Compound; Symmetry; Functional; Remark; Result
Bi(SO3)F; #11; r²SCAN shifted to the HSE06 gap; -; "onset of direct absorption at 1 per μm 4.81 eV; theoretical onset above band gap 0.18 eV; onset of direct absorption at 10 per μm 5.45 eV; direct absorption at 589 nm 0.00 per μm; efficiency of an ideal solar cell 0.5 μm thick by direct absorption 0.0 %"
Ra2CuTeO6; #12; r²SCAN+U; -; energy of formation -2.0 eV per atom
ScTaNi2Sn2; Pmn21; r2SCAN; -; energy of formation -0.5 eV per atom
TlYCo2Cl8; R-3; r²SCAN+U+rVV10; -; volume 26 Å³ per atom
RbTe2O6; #227; r2SCAN; metallic, and in good metals electrons carry most of the heat; "bulk over shear modulus 1.95; longitudinal sound speed 6.16 km/s; transverse sound speed 3.40 km/s; mean sound speed 3.79 km/s; Debye temperature 451 K; minimum lattice thermal conductivity 1.2 W/(m K)"
MgMo2O2(PO4)2; #2; r²SCAN+U; -; "bulk over shear modulus 1.57; longitudinal sound speed 7.06 km/s; transverse sound speed 4.15 km/s; mean sound speed 4.60 km/s; Debye temperature 598 K; minimum lattice thermal conductivity 1.6 W/(m K)"
AuPaBr6; P-1; r²SCAN+rVV10; -; theoretical band gap 1.7 eV
Tl4SrU3O12; #229; r2SCAN; -; distance to the next valence band 0.00 eV
C9H12O5; #2; r²SCAN+rVV10; -; theoretical band gap 4.9 eV
Ni4CoFeS8; #216; r2SCAN; metallic, and in good metals electrons carry most of the heat; "bulk over shear modulus 2.41; longitudinal sound speed 5.41 km/s; transverse sound speed 2.80 km/s; mean sound speed 3.13 km/s; Debye temperature 373 K; minimum lattice thermal conductivity 0.98 W/(m K)"
C20H26N10O14; #2; r²SCAN+rVV10; -; electron mass (along b) 4.2 m_e
CH6N6O5; P-1; r²SCAN+rVV10; -; "shear modulus 12.1 GPa; Young's modulus 31.7 GPa; Poisson ratio 0.31; density 1.99 g/cm³; hydrostatic bulk modulus 27.4 GPa; universal anisotropy index 2.6"